{"formula": "amorphous Al2O3 surface at a coverage of 7.2 OH per nm²", "case": "surface Al atom (bonded to 4 O, and to N of the adsorbate; 1.8 Å below the adsorbate-free surface's top heavy atom) beside intact adsorbed Zr(NMe2)4, coverage 0.45 per nm²", "xc": "r²SCAN+rVV10", "remark": "one small patch, and a learned potential made the glass; the surface is metastable, as it has a lower form; at best metastable, as a reacted form is lower", "shortest bond length Al-O [Å]": 1.83, "longest bond length Al-O [Å]": 1.97, "bond length Al-N (to the adsorbate) [Å]": 1.95}